Calculated properties

Crystal	Space group	Theory	Remark	Mixing enthalpy with respect to Pmm2 In5As3S3 and Pmm2 In5As3O3 [meV atom⁻¹]
In5As3S2O	Pmm2	DFT (PBEsol)	doubtful: the cell and its end members may not have kept one structure	-8.499